DFT results

| Crystal | Symmetry | System | Functional | Remark | Result |
|---|---|---|---|---|---|
| monoclinic HfO₂ | P2₁/c | gold interstitial, charge 0, spin 1/2, about C1 symmetry, nucleus: O with 3 Hf at 2.15 to 2.31 Å and 1 Au at 2.17 Å, 2.17 Å from the atom with the most spin | r²SCAN on HSE06 geometries | this charge is never the stable one; in a test radical the isotropic part was over 25% off the all-electron value | Fermi contact hyperfine coupling a_iso of ¹⁷O -29.0 MHz; anisotropic ¹⁷O hyperfine coupling constant b (A∥ = a + 2b) -12.9 MHz |
| α-quartz SiO2 | P3221 | vacancy of O, charge +1, spin 1/2, about C1 symmetry, nucleus: O with 2 Si at 1.61 to 1.62 Å, 1.62 Å from the atom with the most spin, the highest in isotropic coupling's size of 3 such | DD-PBE0 on HSE06 geometries | this charge is never the stable one | Fermi contact hyperfine coupling a_iso of ¹⁷O -94.1 MHz; anisotropic ¹⁷O hyperfine coupling constant b (A∥ = a + 2b) -8.14 MHz; ¹⁷O NQCC -5.47 MHz; Voronoi spin population of the atom 0.059 electrons |
| α-Al2O3 | R-3c | C on Al's site next to interstitial H, charge +1, spin 1/2, about C1 symmetry, nucleus: O with 1 C at 1.40 Å and 1 Al at 1.99 Å, 1.4 Å from the atom with the most spin | HSE | this charge is never the stable one | Fermi contact hyperfine coupling a_iso of ¹⁷O -18.0 MHz; anisotropic ¹⁷O hyperfine coupling constant b (A∥ = a + 2b) -12.8 MHz; ¹⁷O NQCC -8.60 MHz; asymmetry parameter of the electric-field-gradient (EFG) tensor 0.15; Voronoi spin population of the atom 0.060 electrons; s-projected spin magnetization within the atom's PAW sphere 0.002 electrons |
| InGaZnO₄ | P2/m | oxygen–silicon defect pair (Oᵢ–Si_Ga), Ga and Zn ordered in rows, charge 0, spin 1/2, about C1 symmetry, nucleus: O with 2 Ga at 1.86 to 2.10 Å and 2 Zn at 1.93 to 2.01 Å, 4.61 Å from the atom with the most spin | HSE | this charge is never the stable one | Fermi contact hyperfine coupling a_iso of ¹⁷O -8.14 MHz; anisotropic ¹⁷O hyperfine coupling constant b (A∥ = a + 2b) -4.07 MHz; ¹⁷O NQCC -2.08 MHz; asymmetry parameter of the electric-field-gradient (EFG) tensor 0.52; Voronoi spin population of the atom 0.022 electrons; s-projected spin magnetization within the atom's PAW sphere 0.001 electrons |
| wurtzite ZnO | - | ruthenium-for-zinc substitution, charge +3, spin 1/2, about Cs symmetry, nucleus: O with 1 Ru at 1.84 Å and 3 Zn at 2.12 to 2.17 Å, 1.84 Å from the atom with the most spin, mean of 2 alike | PBEsol on HSE06 geometries | - | Fermi contact hyperfine coupling a_iso of ¹⁷O -2.12 MHz; anisotropic ¹⁷O hyperfine coupling constant b (A∥ = a + 2b) -6.52 MHz; ¹⁷O NQCC 5.75 MHz; Voronoi spin population of the atom 0.027 electrons |